DFT-LDA gives SbOCl3 (space group #12) (remark: doubtful: it includes the strain energy of another functional's geometry) a formation enthalpy of -0.88 eV/atom.

GGA-PBEsol predicts that cerium iron nickel nitride (Ce2FeNiN) (space group #123) has a formation enthalpy of -0.57 eV/atom.